| formula | symmetry | case | theory | remark | result |
|---|---|---|---|---|---|
| δ-Y₄Zr₃O₁₂ | - | (10-11) face, 9.6 Å thick film | r2SCAN | - | electron affinity 1.39 eV |
| Ba₂ZnSn | P2₁/m | (010) face, 9.6 Å thick film | PBEsol | - | E_surf 0.59 J m-2 |
| Au₂Ag₅Zn₄ | C2/m | - | PBEsol | - | density of states N(E) averaged over approximately E_F ± 0.4 eV 0.231 states/eV per atom |
| UPt₂Sn | P6₃/mmc | - | rMS-RPBEl | - | density of states N(E) averaged over approximately E_F ± 0.4 eV 1.569 states/eV per atom; spin polarization ratio near the Fermi energy 41.28 %; largest atomic spin magnetic moment 1.269 μB |
| phi-AgIn₂ | I4/mcm | point defect Ru_In, doped with 25% ruthenium | OFR2 | - | density of states N(E) averaged over approximately E_F ± 0.4 eV 0.552 states/eV per atom |
| Ba₄PdCuZn₂ | P-6m2 | point defect Li_Zn (next to 3 Pd), 1 out of 8 | HISS | - | density of states N(E) averaged over approximately E_F ± 0.4 eV 0.721 states/eV per atom |
| Co₂Al₂Si | P-3m1 | point defect Pb_Al, 1 out of 12 | r2SCAN | - | energy of substitution 2.14 eV |
| 4H hexagonal perovskite BaCrO₃ | - | point defect Lu_Ba (site 1 of 2), 1 out of 8 | r2SCAN | not the ground state | density of states N(E) averaged over approximately E_F ± 0.4 eV 0.414 states/eV per atom; spin polarization ratio near the Fermi energy 100 %; total spin magnetic moment of the cell 17 μB; largest atomic spin magnetic moment 2.345 μB |
| SnGe₇C₂ | I-4m2 | - | GFN1-xTB (tight binding) | - | density of states N(E) averaged over approximately E_F ± 0.4 eV 0.237 states/eV per atom |
| CdZn₂Se₃ | - | 2D slab | HSEsol | - | electron affinity 3.57 eV |
| Na₃LuCl₆ | R-3 | point defect Lu_Na[0] (site 1 of 2), periodic cell with 30 atoms | vdW-DF-C09 | - | total spin magnetic moment of the cell 2 μB; largest atomic spin magnetic moment 0.714 μB |
| Ba₃Ga₅ | P6₃/mmc | point defect V_Ba[0] (18-fold site), in the gallium-rich limit, using a cell of 32 atoms | r2SCAN | - | formation enthalpy -0.14 eV |
| Sc₅CO₅ | C2/m | (100) face, 4.7 Å thick film | r2SCAN | - | density of states N(E) averaged over approximately E_F ± 0.2 eV 0.219 states/eV per atom |
| Cs₂CrF₆ | Fm-3m | (110) face, 6.3 Å thick film | r2SCAN | - | electron affinity 5.62 eV |
| Ti₃NbFe₂ | P4/mmm | (110) face, 4.1 Å thick film | HSE06 | - | computed VBM–CBM gap 0.00 eV |
| Ti3In2Se6 | C2/m | (010) surface, 16.0 Å film | GAM | doubtful: it includes the strain energy of another functional's geometry | E_surf 0.17 J m-2 |